Relaxed structures from a DFT study of interstitial H in amorphous In-Mg oxide (In:Mg = 5:1)

They can include metastable forms and reference structures, such as a clean host or a free molecule. Learned potentials proposed many of the starting structures, and made any amorphous part.

A periodic cell (HIn50Mg10O85, charge -1), relaxed in HSE06:
146
Lattice="12.3507 0 0 0 12.3507 0 0 0 12.3507" pbc="T T T"
In 5.005 0.384 0.014
O 0.799 11.896 0.127
In 11.677 1.093 0.399
In 2.299 6.413 0.384
In 11.825 4.268 0.492
O 3.268 4.391 0.518
O 2.086 8.561 0.642
In 6.818 7.825 0.684
O 9.56 0.324 0.763
O 8.691 6.931 0.771
O 3.707 11.131 0.755
O 5.309 6.432 0.911
O 5.454 2.181 0.999
In 8.603 2.207 1.008
O 7.89 4.26 0.982
In 5.615 4.275 1.118
O 10.643 2.769 1.345
In 8.471 10.975 1.33
O 10.752 10.144 1.439
O 6.467 11.964 1.357
In 10.554 7.985 1.548
O 10.96 5.815 1.808
In 2.074 12.226 1.812
O 7.237 9.346 2.069
In 5.236 10.346 2.118
O 12.238 0.682 2.44
O 0.601 3.978 2.407
In 9.053 5.352 2.407
O 2.414 6.342 2.461
O 0.097 7.968 2.53
O 2.814 1.622 2.592
In 2.698 3.775 2.561
In 2.129 8.647 2.729
Mg 0.421 5.987 2.815
In 5.889 1.24 2.861
O 7.799 1.978 2.853
O 4.658 4.636 2.903
Mg 4.428 6.59 2.964
O 4.317 8.657 3.055
O 1.86 10.69 3.12
In 11.605 2.564 3.344
O 8.943 11.022 3.381
In 10.869 11.689 3.35
H 7.846 5.672 3.59
O 9.865 7.936 3.623
O 4.849 11.925 3.617
O 9.93 3.918 3.863
In 8.184 9.151 4.027
O 6.8 7.534 4.272
O 5.091 2.394 4.382
In 11.795 8.301 4.504
O 10.455 1.214 4.571
In 3.228 1.509 4.712
In 8.516 2.374 4.719
O 2.658 3.572 4.684
O 0.177 6.123 4.739
Mg 4.536 4.387 4.848
O 1.679 8.5 4.821
O 11.681 10.436 4.826
In 5.049 8.493 5.134
O 4.426 6.449 5.176
O 6.619 10.048 5.187
In 1.807 10.56 5.227
In 10.956 5.017 5.285
O 1.755 0.305 5.47
O 12.13 3.299 5.461
O 7.304 4.061 5.531
O 7.117 0.954 5.62
In 7.746 6.306 5.59
In 5.514 11.783 5.62
O 3.865 10.247 5.947
Mg 5.82 2.412 6.236
Mg 1.489 3.889 6.163
Mg 1.5 7.069 6.199
O 8.662 8.183 6.397
O 4.374 0.991 6.611
In 11.075 2.008 6.646
O 11.981 7.945 6.58
O 9.595 5.596 6.653
O 9.094 2.452 6.82
O 4.825 4.064 6.772
In 11.022 10.749 6.78
O 8.992 11.091 6.872
Mg 5.033 6.148 7.142
O 1.992 5.421 7.217
In 7.392 9.704 7.163
O 0.921 10.599 7.228
O 5.515 8.342 7.272
In 1.576 0.347 7.549
O 11.631 0.276 7.468
In 8.059 0.525 7.488
In 7.918 4.099 7.529
O 1.79 2.522 7.649
O 7.006 6.019 7.586
In 10.272 7.488 7.564
O 6.232 11.466 7.734
O 2.413 8.155 7.93
In 3.927 9.618 7.959
O 6.631 2.106 8.193
In 3.5 3.729 8.264
O 11.211 3.153 8.541
O 10.875 9.446 8.483
In 4.891 0.559 8.644
In 0.642 9.076 8.651
O 3.123 11.768 8.758
O 4.299 5.714 8.942
Mg 7.558 7.256 9.025
In 2.229 6.338 9.124
O 9.213 0.704 9.183
O 7.683 9.24 9.229
O 0.269 7.076 9.29
Mg 11.197 0.188 9.426
O 0.791 0.727 9.539
O 9.543 7.168 9.506
In 0.561 2.818 9.585
O 8.107 4.119 9.607
O 4.362 2.436 9.759
In 9.672 2.775 9.945
O 2.125 4.208 9.888
O 4.5 9.674 9.923
In 6.47 2.672 10.229
In 9.603 9.418 10.231
O 5.848 0.02 10.507
O 1.389 9.926 10.564
In 6.39 10.293 10.571
In 11.281 6.545 10.725
O 10.808 11.089 10.71
In 2.057 11.937 10.655
In 5.043 6.108 10.847
O 10.866 1.458 10.933
O 6.959 6.909 10.864
O 3.233 7.087 10.999
Mg 9.152 0.102 11.125
O 10.28 4.732 11.258
O 8.069 1.961 11.358
O 5.965 4.344 11.374
In 2.852 2.98 11.476
In 8.241 5.328 11.509
O 8.246 10.582 11.543
O 10.911 8.359 11.712
In 3.454 9.235 11.656
O 3.084 0.983 11.789
O 0.693 2.771 11.813
O 0.472 5.866 12.008
In 12.089 10.112 12.096
O 5.524 9.3 12.317

A periodic cell (HIn50Mg10O85, charge -1), relaxed in r2SCAN:
146
Lattice="12.3507 0 0 0 12.3507 0 0 0 12.3507" pbc="T T T"
In 5.024 0.352 0.02
O 5.575 9.328 0
O 0.811 11.916 0.169
In 11.71 1.14 0.415
In 2.271 6.409 0.39
In 11.791 4.311 0.512
O 3.351 4.433 0.5
In 6.931 7.867 0.609
O 8.773 6.933 0.679
O 2.11 8.548 0.703
O 9.592 0.331 0.796
O 3.725 11.116 0.79
O 5.445 6.432 0.893
O 5.518 2.153 0.983
In 8.607 2.237 1.046
In 5.653 4.24 1.136
O 7.91 4.306 1.122
In 8.518 10.956 1.349
O 10.641 2.79 1.379
In 10.611 7.967 1.421
O 10.714 10.127 1.409
O 6.514 11.932 1.357
O 10.945 5.85 1.83
In 2.098 12.235 1.883
O 7.294 9.305 2.129
In 5.293 10.303 2.141
O 0.584 4.006 2.421
O 12.278 0.735 2.474
In 8.967 5.58 2.535
O 2.295 6.23 2.458
O 2.831 1.69 2.598
In 2.717 3.956 2.607
O 0.145 8.025 2.555
In 2.254 8.501 2.786
In 5.884 1.204 2.862
O 7.805 1.926 2.879
O 4.749 4.688 2.929
Mg 0.349 5.991 2.865
Mg 5.262 6.6 2.995
O 4.479 8.527 3.055
O 1.959 10.598 3.132
In 11.578 2.673 3.365
O 7.32 6.525 3.435
O 8.964 11.044 3.432
In 10.859 11.809 3.361
O 9.794 7.898 3.465
O 4.849 11.873 3.595
O 9.828 4.123 3.936
In 8.228 9.173 4.073
O 5.095 2.348 4.395
In 11.621 8.35 4.383
O 10.415 1.307 4.549
In 3.177 1.581 4.724
In 8.465 2.45 4.726
O 2.732 3.683 4.717
O 11.763 10.495 4.745
Mg 4.751 4.333 4.85
O 0.097 6.269 4.774
O 2.239 8.417 4.953
O 6.439 9.799 5.073
O 5.151 6.478 5.174
In 4.536 8.581 5.229
In 1.743 10.587 5.213
O 1.668 0.366 5.432
O 12.144 3.336 5.445
O 7.098 3.979 5.509
In 10.949 5.068 5.518
In 7.402 6.29 5.51
O 7.103 0.894 5.617
In 5.497 11.762 5.598
O 3.783 10.456 6.03
O 8.518 8.169 6.103
Mg 1.51 3.984 6.171
Mg 5.805 2.371 6.277
Mg 1.344 7.175 6.264
O 11.867 8.314 6.425
O 9.224 5.611 6.487
O 4.322 1.002 6.617
In 11.065 2 6.616
In 11.025 10.634 6.747
O 9.059 2.472 6.812
O 4.817 4.074 6.816
O 8.95 10.973 6.793
In 7.27 9.604 7.107
O 2.11 5.548 7.169
Mg 5 6.181 7.248
H 11.517 5.787 7.288
O 5.295 8.379 7.274
O 0.945 10.627 7.251
O 11.57 0.228 7.422
In 1.567 0.386 7.527
In 8.076 0.457 7.461
In 7.881 4.165 7.489
In 10.294 7.345 7.454
O 1.762 2.577 7.64
O 6.922 6.078 7.642
O 6.195 11.401 7.694
O 2.36 8.238 7.979
In 3.823 9.755 8.045
O 6.594 2.009 8.202
In 3.493 3.736 8.304
O 11.192 3.114 8.514
O 10.846 9.385 8.488
In 4.899 0.569 8.636
In 0.616 9.157 8.759
O 3.11 11.804 8.788
O 4.303 5.697 9.033
Mg 7.583 7.205 9.081
O 9.192 0.662 9.183
In 2.257 6.392 9.151
O 7.654 9.2 9.18
O 0.294 7.122 9.276
Mg 11.187 0.193 9.391
O 9.543 7.134 9.432
O 0.78 0.739 9.52
In 0.535 2.84 9.605
O 8.078 4.104 9.569
O 4.345 2.447 9.807
In 9.655 2.773 9.927
O 2.094 4.24 9.902
O 4.488 9.74 9.987
In 6.476 2.634 10.233
In 9.601 9.405 10.195
O 5.893 0.052 10.498
In 11.259 6.509 10.638
O 1.411 9.954 10.621
In 6.41 10.303 10.551
O 10.824 11.095 10.683
In 2.051 11.981 10.69
O 10.875 1.459 10.925
In 5.051 6.102 10.945
O 6.98 6.915 10.89
O 3.246 7.131 11.034
Mg 9.184 0.102 11.146
O 10.266 4.69 11.234
O 8.107 1.985 11.382
O 6.066 4.335 11.399
In 2.853 2.994 11.502
O 8.268 10.551 11.537
In 8.221 5.27 11.555
O 10.957 8.358 11.634
In 3.473 9.263 11.729
O 3.094 0.992 11.847
O 0.692 2.789 11.842
O 0.442 5.879 11.965
In 12.089 10.146 12.101

A periodic cell (HIn50Mg10O85, charge -1), relaxed in HSE06:
146
Lattice="12.3507 0 0 0 12.3507 0 0 0 12.3507" pbc="T T T"
In 5.022 0.354 0.027
O 0.791 11.924 0.186
In 11.691 1.149 0.426
In 2.274 6.392 0.387
In 11.781 4.321 0.507
O 3.331 4.403 0.515
In 6.923 7.855 0.623
O 8.756 6.93 0.681
O 2.203 8.505 0.727
O 9.573 0.339 0.774
O 3.736 11.119 0.799
O 5.462 6.415 0.902
O 5.506 2.142 1.012
In 8.601 2.233 1.041
In 5.633 4.229 1.135
O 7.9 4.298 1.114
O 10.666 10.097 1.348
In 8.529 10.953 1.328
O 6.515 11.926 1.35
O 10.628 2.804 1.368
In 10.596 7.967 1.405
O 10.926 5.862 1.826
In 2.088 12.21 1.893
O 7.293 9.309 2.124
In 5.301 10.305 2.142
O 0.563 4.012 2.422
O 12.221 0.748 2.485
In 8.959 5.564 2.519
O 2.274 6.215 2.452
O 0.144 8.047 2.54
O 2.786 1.664 2.616
In 2.694 3.959 2.619
Mg 0.332 6.01 2.847
In 2.262 8.487 2.798
In 5.912 1.191 2.871
O 7.82 1.931 2.883
O 4.733 4.683 2.928
Mg 5.28 6.587 3.005
O 4.495 8.527 3.072
O 1.969 10.588 3.149
In 11.556 2.698 3.362
O 7.338 6.494 3.444
O 8.975 11.051 3.408
In 10.831 11.87 3.442
O 9.792 7.944 3.454
O 4.899 11.862 3.605
O 9.828 4.131 3.932
In 8.23 9.197 4.063
O 5.099 2.332 4.394
In 11.613 8.384 4.356
O 10.409 1.346 4.57
In 3.186 1.575 4.722
In 8.456 2.464 4.736
O 2.726 3.663 4.714
O 0.073 6.297 4.749
Mg 4.747 4.313 4.845
O 11.751 10.521 4.755
O 2.249 8.418 4.956
O 6.462 9.803 5.087
O 5.172 6.48 5.177
In 4.558 8.579 5.233
In 1.764 10.577 5.228
O 1.715 0.344 5.457
O 12.135 3.352 5.459
O 7.103 3.973 5.531
In 10.957 5.086 5.499
In 7.408 6.297 5.511
O 7.118 0.894 5.625
In 5.506 11.762 5.611
O 3.801 10.44 6.041
O 8.515 8.173 6.103
Mg 1.518 3.972 6.179
Mg 1.314 7.176 6.243
Mg 5.811 2.367 6.286
O 11.84 8.331 6.392
O 9.232 5.617 6.464
O 4.344 0.989 6.622
In 11.064 2.024 6.636
O 9.065 2.485 6.814
O 4.794 4.064 6.81
In 11.046 10.637 6.765
O 8.971 10.98 6.821
In 7.287 9.61 7.109
O 2.076 5.56 7.156
Mg 5.017 6.16 7.239
H 11.515 5.822 7.271
O 5.302 8.378 7.268
O 0.942 10.622 7.257
O 11.58 0.246 7.413
In 10.288 7.36 7.429
In 1.57 0.375 7.537
In 8.077 0.46 7.464
In 7.923 4.184 7.483
O 1.775 2.568 7.646
O 6.935 6.072 7.639
O 6.212 11.4 7.692
O 2.362 8.25 7.999
In 3.837 9.738 8.049
O 6.588 1.986 8.213
In 3.505 3.714 8.314
O 11.198 3.11 8.539
O 10.873 9.383 8.491
In 4.906 0.556 8.644
In 0.628 9.155 8.78
O 3.111 11.801 8.796
O 4.299 5.687 9.016
In 2.265 6.385 9.124
Mg 7.595 7.2 9.078
O 9.193 0.694 9.175
O 7.651 9.195 9.179
O 0.319 7.121 9.294
Mg 11.181 0.218 9.383
O 9.555 7.145 9.4
O 0.782 0.738 9.523
In 0.547 2.833 9.601
O 8.085 4.097 9.559
O 4.359 2.442 9.807
In 9.656 2.776 9.938
O 2.105 4.217 9.898
O 4.487 9.727 9.992
In 6.482 2.651 10.216
In 9.596 9.405 10.171
O 5.869 0.019 10.51
In 11.264 6.52 10.628
O 1.381 9.969 10.644
In 6.41 10.294 10.557
O 10.796 11.107 10.648
In 2.04 11.978 10.696
O 10.868 1.461 10.934
In 5.06 6.089 10.92
O 6.981 6.892 10.882
O 3.26 7.095 11.032
Mg 9.176 0.108 11.131
O 10.255 4.721 11.233
O 8.092 2 11.38
O 6.052 4.329 11.4
In 2.836 2.983 11.509
O 8.268 10.55 11.518
In 8.214 5.267 11.566
O 10.944 8.361 11.607
In 3.501 9.24 11.734
O 3.098 0.987 11.823
O 0.679 2.798 11.833
O 0.431 5.888 11.982
In 12.028 10.185 12.073
O 5.589 9.314 12.344

A periodic cell (HIn50Mg10O85, charge -1), relaxed in r2SCAN:
146
Lattice="12.3507 0 0 0 12.3507 0 0 0 12.3507" pbc="T T T"
O 5.55 9.231 0.079
O 0.8 11.96 0.134
In 11.664 1.157 0.363
In 2.258 6.383 0.44
O 3.306 4.409 0.542
In 11.748 4.333 0.57
O 9.548 0.359 0.687
O 8.792 6.976 0.738
O 2.057 8.526 0.729
O 3.678 11.113 0.746
O 5.514 2.168 0.934
O 5.313 6.426 0.867
In 6.901 7.791 0.921
In 8.497 2.221 0.974
In 5.642 4.258 1.141
O 7.893 4.327 1.166
O 10.587 2.764 1.289
In 8.486 11.03 1.34
O 6.449 11.94 1.301
In 10.657 8.016 1.475
O 10.804 10.22 1.451
O 10.947 5.867 1.915
In 2.074 12.233 1.864
In 5.251 10.307 2.109
O 7.286 9.432 2.181
O 12.29 0.723 2.436
O 0.573 3.966 2.48
O 2.297 6.209 2.517
O 2.825 1.676 2.604
H 9.839 3.301 2.585
In 2.717 3.936 2.635
In 8.958 5.674 2.674
O 0.135 7.977 2.693
In 5.802 1.19 2.811
O 7.757 1.789 2.821
In 2.204 8.513 2.814
O 4.736 4.646 2.948
Mg 0.336 5.942 3.009
Mg 5.074 6.587 2.98
O 4.431 8.542 3.05
O 1.91 10.615 3.142
O 7.115 6.689 3.183
In 10.941 11.699 3.308
O 9.79 8.175 3.426
O 8.958 11.204 3.407
In 11.747 2.552 3.496
O 9.77 3.665 3.496
O 4.817 11.847 3.585
In 8.248 9.368 4.124
O 5.057 2.308 4.388
In 11.557 8.254 4.514
O 10.509 1.212 4.623
In 3.139 1.568 4.733
In 8.452 2.33 4.664
O 2.726 3.67 4.761
O 9.308 5.797 4.764
O 11.762 10.438 4.784
Mg 4.852 4.31 4.867
O 0.158 6.211 4.945
O 2.296 8.421 4.974
O 6.426 9.806 5.11
O 5.154 6.466 5.184
In 4.536 8.583 5.225
In 1.721 10.575 5.236
In 7.411 6.354 5.322
O 1.623 0.369 5.422
O 7.082 3.964 5.37
O 11.991 3.485 5.501
O 7.081 0.856 5.603
In 5.465 11.729 5.59
In 10.893 5.281 5.962
Mg 1.435 4.042 6.143
O 8.535 8.188 6.138
O 3.77 10.447 6.059
Mg 5.748 2.254 6.228
Mg 1.438 7.183 6.288
O 12.029 8.312 6.53
O 4.276 0.969 6.63
In 11.004 2.058 6.649
In 11.024 10.74 6.749
O 8.937 10.978 6.731
O 8.994 2.55 6.754
O 4.983 4.055 6.884
In 7.264 9.586 7.146
O 2.152 5.518 7.21
Mg 5.115 6.248 7.261
O 5.308 8.363 7.281
O 0.939 10.681 7.272
O 11.58 0.299 7.444
In 8.059 0.435 7.442
In 7.506 4.011 7.449
In 1.579 0.427 7.529
O 7.127 6.09 7.493
In 10.31 7.484 7.522
O 1.752 2.611 7.608
O 6.194 11.408 7.675
O 2.377 8.231 7.997
In 3.837 9.745 8.073
O 6.585 2.016 8.169
In 3.478 3.782 8.259
O 11.184 3.237 8.497
O 10.81 9.45 8.474
In 4.899 0.549 8.656
In 0.6 9.145 8.705
O 3.115 11.783 8.798
O 4.364 5.74 9.023
O 9.201 0.698 9.124
Mg 7.641 7.149 9.101
In 2.269 6.4 9.181
O 0.255 7.088 9.225
O 7.639 9.173 9.197
Mg 11.197 0.22 9.393
O 0.8 0.774 9.521
O 8.005 4.145 9.498
O 9.57 7.223 9.531
In 0.494 2.864 9.634
O 4.343 2.453 9.767
In 9.617 2.857 9.879
O 2.099 4.248 9.893
O 4.486 9.658 10.021
In 6.431 2.711 10.225
In 9.588 9.408 10.237
O 5.883 12.315 10.478
O 1.392 9.948 10.6
In 6.396 10.195 10.641
In 11.271 6.535 10.681
O 10.805 11.125 10.677
In 2.05 11.975 10.678
O 10.878 1.542 10.847
O 7 6.933 10.916
In 5.065 6.181 10.967
Mg 9.133 0.123 11.071
O 3.194 7.105 11.053
O 10.226 4.726 11.239
O 8.065 1.999 11.303
O 6.04 4.376 11.414
In 2.83 3.013 11.498
O 8.263 10.566 11.541
In 8.222 5.34 11.637
O 10.985 8.389 11.695
O 3.085 1.012 11.816
In 3.436 9.236 11.758
O 0.673 2.823 11.857
O 0.427 5.868 11.995
In 12.094 10.181 12.085
In 5.001 0.36 12.313

A periodic cell (HIn50Mg10O85, charge -1), relaxed in HSE06:
146
Lattice="12.3507 0 0 0 12.3507 0 0 0 12.3507" pbc="T T T"
O 5.582 9.216 0.085
O 0.787 11.996 0.155
In 11.629 1.168 0.379
In 2.338 6.365 0.455
In 11.756 4.322 0.586
O 3.279 4.371 0.568
O 9.508 0.372 0.662
O 8.764 7.006 0.726
O 3.683 11.123 0.746
O 5.274 6.418 0.826
O 2.178 8.476 0.757
O 5.499 2.164 0.948
In 8.473 2.231 0.953
In 6.869 7.764 1.025
In 5.614 4.261 1.115
O 7.875 4.336 1.126
O 10.556 2.777 1.257
In 8.479 11.04 1.327
O 6.444 11.944 1.306
In 10.637 8.061 1.508
O 10.78 10.26 1.46
O 10.926 5.894 1.887
In 2.067 12.225 1.883
In 5.247 10.331 2.124
O 7.274 9.456 2.19
O 12.235 0.733 2.449
O 0.543 3.97 2.489
O 2.299 6.199 2.531
O 2.75 1.676 2.626
H 9.864 3.287 2.56
In 8.945 5.659 2.634
In 2.688 3.932 2.656
O 0.129 8.017 2.699
In 5.809 1.199 2.811
O 7.749 1.82 2.81
In 2.201 8.521 2.824
O 4.716 4.623 2.934
Mg 0.324 5.977 2.966
Mg 5.014 6.566 2.98
O 4.437 8.551 3.043
O 7.076 6.643 3.091
O 1.9 10.619 3.162
O 9.778 8.205 3.422
O 8.946 11.229 3.392
In 10.919 11.719 3.364
In 11.745 2.555 3.52
O 9.787 3.647 3.47
O 4.793 11.885 3.573
In 8.21 9.423 4.118
O 5.04 2.287 4.392
In 11.52 8.265 4.523
O 10.508 1.221 4.639
In 3.131 1.568 4.735
In 8.445 2.338 4.657
O 9.241 5.75 4.729
O 2.697 3.653 4.768
O 11.742 10.443 4.818
Mg 4.865 4.29 4.852
O 0.105 6.24 4.889
O 2.329 8.431 4.969
O 6.343 9.912 5.076
O 5.157 6.475 5.157
In 4.553 8.619 5.21
In 7.378 6.404 5.269
In 1.72 10.571 5.256
O 7.049 3.918 5.372
O 1.652 0.359 5.455
O 11.974 3.488 5.521
O 7.099 0.857 5.616
In 5.431 11.764 5.593
In 10.854 5.289 5.865
O 8.294 8.234 5.889
O 3.749 10.456 6.091
Mg 5.76 2.267 6.23
Mg 1.425 4.017 6.17
Mg 1.441 7.189 6.231
O 12.088 8.318 6.51
O 4.294 0.976 6.653
In 11.001 2.037 6.66
O 9.028 2.605 6.717
In 11.04 10.671 6.805
O 8.961 10.939 6.793
O 4.941 4.062 6.861
In 7.245 9.576 7.107
O 2.053 5.543 7.207
Mg 5.146 6.234 7.237
O 5.297 8.36 7.25
O 0.955 10.683 7.294
O 11.575 0.273 7.44
In 8.049 0.405 7.442
In 7.554 4.016 7.418
In 1.589 0.412 7.549
O 7.156 6.076 7.456
O 1.766 2.6 7.627
O 6.208 11.41 7.676
In 10.825 7.204 7.821
O 2.375 8.242 8.063
In 3.863 9.733 8.079
O 6.604 2.036 8.161
In 3.498 3.753 8.267
O 11.192 3.192 8.52
O 10.924 9.376 8.524
In 4.916 0.536 8.671
In 0.684 9.218 8.791
O 3.123 11.778 8.828
O 4.348 5.731 8.977
Mg 7.745 7.126 9.04
O 9.193 0.726 9.102
In 2.27 6.383 9.155
O 7.67 9.153 9.157
O 0.2 7.078 9.254
Mg 11.185 0.249 9.384
O 0.799 0.769 9.527
O 8.039 4.151 9.476
In 0.511 2.858 9.624
O 9.641 7.209 9.606
O 4.364 2.437 9.751
In 9.618 2.854 9.89
O 2.114 4.231 9.887
O 4.509 9.608 10.02
In 6.443 2.762 10.184
In 9.598 9.398 10.201
O 5.866 12.249 10.484
In 6.421 10.147 10.635
O 10.784 11.131 10.638
O 1.388 9.982 10.67
In 2.051 11.997 10.701
In 11.301 6.566 10.848
O 7.018 6.888 10.82
O 10.851 1.527 10.863
In 5.087 6.196 10.901
Mg 9.115 0.129 11.05
O 3.196 7.071 11.023
O 8.034 2.011 11.286
O 10.236 4.753 11.273
O 5.991 4.376 11.392
In 2.812 3.01 11.507
O 8.278 10.549 11.518
In 8.234 5.379 11.632
O 11.003 8.432 11.749
O 3.107 1.024 11.801
O 0.658 2.825 11.837
In 3.493 9.221 11.776
O 0.476 5.858 12.06
In 12.03 10.262 12.093
In 5.018 0.361 12.306
